With optB88-vdW, we obtain for VPt [P4/mmm] a density of states within about 0.2 eV of the Fermi energy of 0.736 states/eV per atom and a mean Fermi speed of 4.415 10⁵ m/s.
With GFN1-xTB (tight binding), we obtain for lead diselenide [I4/mcm] (+0.75% biaxial strain in the (001) plane) an energy difference ΔE with respect to the unstrained lattice of 1.134 meV/atom and a mean in-plane stress σ$_∥$ (positive = tensile) of 1.050 GPa.